r²SCAN run on GaIn5Sb6 [P31m, #157] finished: formation energy = -0.23 eV/atom
MACE-MPA-0+D3(BJ) (machine-learned potential) run on Cd2In3O8Sc [R-3m, #166] finished: formation energy = -1.99 eV/atom
MACE-MPA-0 (machine-learned potential) run on ordered Hf1.5Ti0.5Pd [P4mm, #99] finished: formation energy = -0.50 eV/atom
PET-OMAD-S (machine-learned potential) run on Br2Cl4HfK2 [I4/m, #87] finished: formation energy = -1.92 eV/atom
PET-OMat-S (machine-learned potential) run on CuTa2W [Fm-3m, #225] finished: formation energy = 0.11 eV/atom
PET-OMat-S+D3(BJ) (machine-learned potential) run on Al2N4ScY [C2/m, #12] finished: formation energy = -1.56 eV/atom
r²SCAN+SOC run on In2Ir2La [I4/mmm, #139] finished: formation energy = -0.38 eV/atom
PBEsol run on ordered Sr2ZnSb0.5As0.5Bi [Cm, #8] finished: formation energy = -0.79 eV/atom
WC run on Sr2CaTe3 [P-3m1] finished: formation energy = -1.80 eV/atom
PBEsol run on AuNiO2 [R-3m, #166] finished: formation energy = -0.60 eV/atom
r²SCAN+SOC run on CN3Nb4 [P-3m1, #164] finished: formation energy = -1.15 eV/atom
r²SCAN run on CaGe2Y [Amm2, #38] finished: formation energy = -0.83 eV/atom